Calculated properties

With DFT-PBE, we obtain for Ti2CS (P63/mmc) a ΔE_f of -1.27 eV per atom.